formula	space group	experiment	method	result
Zr3SnO8	P-43m	-	DFT-HSE06	theoretical minimum vertical gap between the valence and conduction bands 5.83 eV; bandgap calculated with spin–orbit coupling (SOC) 5.77 eV
AgAs2	P21/c	-	DFT-r2SCAN	theoretical minimum vertical gap between the valence and conduction bands 0.79 eV
AlNO2Zn2	Cmc21, no. 36	-	r2SCANh	theoretical minimum vertical gap between the valence and conduction bands 3.11 eV; density 5.03 g/cc; E_hull (compound itself excluded from the hull) 8 meV/atom
TlSe-type thallium indium diselenide	-	smallest direct gap = 1.36 eV (TlSe type, single crystal, forbidden direct transition, extrapolated to zero pressure, optical absorption), band gap = 1.22 eV (single crystal, 300 K, indirect)	DFT-HSE06	theoretical minimum vertical gap between the valence and conduction bands 1.10 eV; bandgap calculated with spin–orbit coupling (SOC) 0.89 eV
Li2TeO3 (lithium tellurite)	P-1, no. 2	-	r2SCAN+D4	theoretical minimum vertical gap between the valence and conduction bands 4.06 eV
HfO2 (hafnia)	Pbcn, no. 60	HfO2 (phase not stated): smallest direct gap = 5.9 eV	DFT-HSE06	theoretical minimum vertical gap between the valence and conduction bands 6.47 eV
CrS3Sc	P6322, no. 182	-	DFT-HSE06	theoretical minimum vertical gap between the valence and conduction bands 2.01 eV; density 3.35 g/cc; E_hull (compound itself excluded from the hull) 72 meV/atom
As2O8Te	C2/m, no. 12	-	DFT-HSE06	theoretical minimum vertical gap between the valence and conduction bands 2.71 eV